First-principles data

A neutral Sc vacancy (site 3 of 3) in Sc5Se8 (C2/m) (26-atom cell) was studied in PBEsol (remark: doubtful: the cell, or its vacuum, may be too small for this result), where its DOS near E$_{F}$ (about ±0.4 eV) equals 0.418 states/eV per atom.
Within PBEsol, a Co dopant on a Ni site (Co$_{\mathrm{Ni}}$) in Al$_{3}$NiY$_{3}$ (P-1) (substituted fraction x = 1/4) is found to have a DOS near E$_{F}$ (about ±0.4 eV) of 0.841 states/eV per atom.